Calculated properties

1. Ga2PAs (space group P3m1, trigonal), +0.8% uniaxial strain along [0001]: DFT (LDA) CBM effective mass 0.17 m_e
2. MgTaNbO6 (space group P-421m): LAK CBM effective mass 2.04 m_e
3. hafnium titanium oxide (HfTi3O8) (space group C2/m, monoclinic), +3% uniaxial strain along [010], other dimensions held: DFT-PBE (remark: doubtful) CBM effective mass 0.93 m_e
4. Al4P3As (space group Amm2, orthorhombic): r2SCAN+rVV10 CBM effective mass 0.30 m_e
5. In3GaP4 (space group R3m), -1.6% biaxial strain in the (0001) plane: PBEsol+D3(BJ) CBM effective mass 0.09 m_e
6. magnesium cadmium zinc oxide (Mg2CdZnO4) (space group P4/mmm, tetragonal): mBJ CBM effective mass 0.32 m_e
7. scandium indium nitride (Sc3InN4) (space group Cmmm, orthorhombic), -2.4% biaxial strain in the (001) plane: DFT (LDA) CBM effective mass 0.25 m_e
8. Rb12IClBr10 (space group C2/m), at 1.5 GPa: DFT-r2SCAN CBM effective mass 0.32 m_e
9. sodium bismuth hafnium oxide (NaBiHf2O6) (space group R3, rhombohedral), on the lattice of NaBiTi2O6: DFT-r2SCAN CBM effective mass 0.54 m_e
10. Ga8Te3Se3S2 (space group Pm, monoclinic): PBE+D3 CBM effective mass 0.15 m_e
11. Sn2SeTe, sheet, +1% biaxial strain in its plane: GLLB-SC (remark: doubtful: the k-points may have missed a band edge, or a crossing of bands) CBM effective mass 0.12 m_e
12. yttrium indium nitride (YInN2) (space group Cm, monoclinic), +2.4% biaxial strain in the (010) plane: DFT-PBEsol CBM effective mass 0.15 m_e
13. In2Ga2SSe3 (space group P3m1, trigonal): vdW-DF CBM effective mass 0.12 m_e
14. potassium bismuth hafnium oxide (KBiHf2O6) (space group Pmm2, orthorhombic), +3% uniaxial strain along [100]: DFT-r2SCAN CBM effective mass 1.32 m_e
15. RbAlSiO4 (space group P63): DFT (LDA) CBM effective mass 0.46 m_e
16. thortveitite-type In2Si2O7, +2.25% biaxial strain in the (100) plane, other dimensions held: PBE+D3(BJ) CBM effective mass 0.32 m_e